Simulation summary

Formula & Case & Functional & Remark & Lower limit of the common logarithm of the Ru(0001)-to-SiOCH uptake-rate ratio at 350 °C & Orders of magnitude by which uptake on Ru(0001) is faster than on SiOCH at 350 °C, upper limit \\
\hline
bare Ru(0001) versus methylated amorphous SiO$_{2}$ (SiOCH model) with 2.8 Si-CH$_{3}$ per nm² and 1.4 OH per nm² & initial uptake of (1,3-cyclohexadiene)(p-cymene)ruthenium after the inhibitor acetic acid (100 Pa; a full layer wherever it stays), precursor pressure at the surface 10 Pa & transition-state theory on rev-vdW-DF2//r²SCAN+rVV10 (no better than guessing on published processes) & this method missed its lab check on sticking probabilities; first steps on ideal surfaces, not a film's selectivity; one patch of a glass that a learned potential made; the limits are for a further step that takes 1 s or no time; the slab may have a lower form; this approach missed its lab check on selectivity; uptake on Ru(0001) is rough; uptake on SiOCH is rough & -10.4 & -7.6 \\